Computed values

formula & system & method & remark & Zn 2p3/2 BE shift from the substrate signal [eV] \\
\hline
bare wurtzite ZnO(10-10) & surface Zn atom (bonded to 3 O, and to I of the adsorbate; 0.1 Å below the adsorbate-free surface's top heavy atom; one of 2 alike) beside reacted SiH2I2 (split into H2ISi (on O and Zn) and I (on Zn)), coverage 0.75 per nm² & PBEsol ΔSCF on r2SCAN+rVV10 geometries & its lab check passed, but had no case like this; other products may be lower & 0.72 \\